Within r²SCAN+rVV10 with HSE06 band edges, orthorhombic AlGaN2 (010) [wurtzite (10-10)] covered by hexagonal Be (0001) (remark: this method failed a lab check: a barrier's change between two metals on one substrate) is found to have a ΦBn of 2.06 eV and a ΦBp of 2.33 eV.